At the r²SCAN+rVV10 level, amorphous Si0.62Al0.22Ca0.16O0.98N0.5 (remark: a learned potential made the glass) shows a density of 2.797 g/cm³, a Young's modulus of 116 GPa, a mean coordination of the cations of 4.42, a mean bond length of 1.888 Å and a formation energy of -2.40 eV/atom.
According to r²SCAN+rVV10, amorphous ZnO-MgO-In2O3-Ga2O3 (molar ratio 38.5:37.3:18:6.2) (remark: a learned potential made the glass) has a density of 5.375 g/cm³, a Young's modulus of 108 GPa, a mean coordination of the cations of 4.74, a mean bond length of 2.042 Å and a formation energy of -2.03 eV/atom.
According to r2SCAN meta-GGA, amorphous Sb25Ga11Te64 (remark: a learned potential made the glass) has a static dielectric constant of 32.1.
According to r²SCAN+rVV10, amorphous Al65Si19La16 oxide (remark: a learned potential made the glass) has a density of 3.720 g/cm³, a Young's modulus of 115 GPa, a mean coordination of the cations of 4.85, a mean bond length of 1.947 Å and a formation energy of -3.28 eV/atom.
According to r²SCAN+rVV10, amorphous BaO-HfO2-ZrO2 (molar ratio 40:30:30) (remark: a learned potential made the glass) has a density of 6.330 g/cm³, a Young's modulus of 79.4 GPa, a mean coordination of the cations of 6.34, a mean bond length of 2.397 Å and a formation energy of -3.52 eV/atom.
At the a learned potential level, amorphous Mg0.39Si0.39Ta0.22O1.19N0.35 shows a density of 4.305 g/cm³, a number density of 78.28 atoms/nm³ and a mean coordination of the cations of 4.631.
At the r²SCAN with HSE06's shift level, amorphous As33Sb21Ga16Se30 (remark: a learned potential made the glass) shows a refractive index at 1550 nm of 4.083.
According to r2SCAN meta-GGA, amorphous Ta40Ba31Ti17Ge12 oxide (remark: a learned potential made the glass) has a static dielectric constant of 15.4.
At the r²SCAN+rVV10 level, amorphous Se59As36S5 (remark: a learned potential made the glass) shows a density of 4.376 g/cm³, a Young's modulus of 16.2 GPa, a mean coordination of 2.36, a mean bond length of 2.411 Å and a formation energy of -0.0269 eV/atom.
At the r2SCAN meta-GGA level, amorphous Hf37Ta30Nb25Y8 oxide (remark: a learned potential made the glass) shows a static dielectric constant of 19.4.
According to r2SCAN meta-GGA, amorphous Zr68Nb22B10 (remark: a learned potential made the glass) has a density of 6.777 g/cm³, a mean coordination of 12.1, a mean bond length of 3.079 Å and a formation energy of 0.0508 eV/atom.
According to r²SCAN with HSE06's shift, amorphous Ge20As16Te64 (remark: a learned potential made the glass) has a refractive index at 1550 nm of 4.387.
At the r²SCAN with HSE06's shift level, amorphous B13C17Si70 (2.314 g/cm3) (remark: a learned potential made the glass; this method failed a lab check: refractive index) shows a refractive index at 633 nm of 3.847.
At the r²SCAN with HSE06's shift level, amorphous Al2O3-Lu2O3-SiO2 (molar ratio 51.3:25.7:23) (remark: a learned potential made the glass) shows a theoretical Tauc gap of 5.85 eV and a refractive index at 633 nm of 1.732.
At the r²SCAN+rVV10 level, amorphous Ta2O5-TiO2 (molar ratio 40.8:59.2) (remark: a learned potential made the glass) shows a density of 6.353 g/cm³, a Young's modulus of 96.7 GPa, a mean coordination of the cations of 5.62, a mean bond length of 1.942 Å and a formation energy of -3.12 eV/atom.
At the r²SCAN+rVV10 level, amorphous Si0.81Ca0.19O0.91N0.6 (remark: a learned potential made the glass) shows a density of 2.829 g/cm³, a Young's modulus of 129 GPa, a mean coordination of the cations of 4.44, a mean bond length of 1.900 Å and a formation energy of -2.24 eV/atom.